Simulation summary

When the (100) surface of monoclinic Ti$_3$Zr$_2$Ge$_4$ [#14] (film thickness 13.0 Å) is calculated with SevenNet-0 (machine-learned potential), the surface energy is 1.47 J m-2.